Calculated properties

DFT-PBE predicts that the (110) surface of MnAu2Al (Fm-3m) (9.0 Å film) has a work function of 4.62 eV.
r2SCAN+D3(BJ) predicts that S6Sn2Zr (C2/m) has a hole effective mass (harmonic mean over directions) of 1.173 m_e.
PBE+D3(BJ) gives a 2D form of HfNbSe4 (P2/m) (1 ML) a cleaving energy of 0.54 J m-2.
DFT-PBE gives the (10-10) surface of MgS (P63mc) (3.5 Å film) a theoretical direct band gap of 1.146 eV.
DFT (LDA) gives a slab cut parallel to the (100) plane of MnO2 (manganese(IV) oxide) (about 9 Å thick, with selenium in place of the outermost oxygen) a near-EF spin polarization of -19.63 % and a largest atomic spin magnetic moment of 2.290 μ_B.
PW91 predicts that the (110) surface of In2Si2O7 (C2/m) (10.4 Å film) has an EA of 5.00 eV.
DFT-PBEsol gives neutral antisite Sb on the S sublattice in CoSbS (cobalt sulfoantimonide) (P213) (supercell of 24 atoms) a theoretical max. energy gap near EF of 0.229 eV and a theoretical E_gap (HOMO-LUMO) of 0.000 eV. Measurements on undoped CoSbS (Pbca) find a band gap of 0.69 eV (thermal gap from high-temperature resistivity, Arrhenius fit of resistivity).
DFT-PBEsol predicts that a slab cut parallel to the (110) plane of NaLaO2 (sodium lanthanum oxide) (about 8 Å thick, with lutetium in place of the outermost lanthanum) has an EA of 2.28 eV.
DFT (LDA) gives Cd3HgSeTe3 (R3m) a cell parameter a of 8.964 Å and a c-axis length of 10.94 Å.
PW91 gives the (10-10) surface of wurtzite aluminium nitride (P63mc) (t_film = 8.1 Å) (remark: doubtful: it includes the strain energy of another functional's geometry) a surface energy γ of 2.11 J m-2.
PET-OMat-S (machine-learned potential) gives Mo3Te8Zr (Pm) (remark: doubtful: it includes the strain energy of another functional's geometry) an E_f of -0.33 eV atom⁻¹.
DFT-r2SCAN predicts that MoSi2-type PdZr2 (I4/mmm) (remark: doubtful: it includes the strain energy of another functional's geometry) has an E_f of -0.50 eV atom⁻¹.